{"compound": "PH3 adsorption complex on clean Ru(10-10)", "system": "molecular adsorbate, areal density 1.09 nm⁻²", "method": "RPBE", "remark": "at best metastable, as a reacted form is lower in r2SCAN+rVV10", "shortest P-Ru bond length between adsorbate and surface [angstrom]": 2.31}